MACE-MPA-0 (machine-learned potential) predicts that Ta3Ru2Ti (space group P4/mmm, tetragonal) has a modulus of rigidity (Hill average) of 60.05 GPa, an E_VRH of 164.1 GPa, a second-order elastic constant C11 of 277.5 GPa, a second-order elastic constant C12 of 180.3 GPa, a second-order elastic constant C13 of 172.3 GPa and a second-order elastic constant C33 of 242.8 GPa.
GGA-PBEsol gives rock-salt RbF (at p = 2 GPa) a modulus of rigidity (Hill average) of 15.87 GPa, an E_VRH of 41.94 GPa, a second-order elastic constant C11 of 82.78 GPa, a second-order elastic constant C12 of 17.18 GPa and a second-order elastic constant C44 of 9.31 GPa. As measured, RbF (Fm-3m) at ambient pressure has a shear modulus of 12.7 GPa. As measured, RbF (NaCl structure, Fm-3m) at ambient pressure has a Young's modulus of 33.35 GPa (polycrystal, 298 K, Voigt-Reuss-Hill average of single-crystal constants, from single-crystal elastic constants). As measured, RbF (NaCl type, Fm-3m) at ambient pressure has a C12 of 14.49 GPa (single crystal, 300 K). As measured, RbF (rock salt, Fm-3m) at ambient pressure has a C11 of 57 GPa (single crystal). As measured, RbF (rocksalt, Fm-3m) at ambient pressure has a C44 of 9.25 GPa.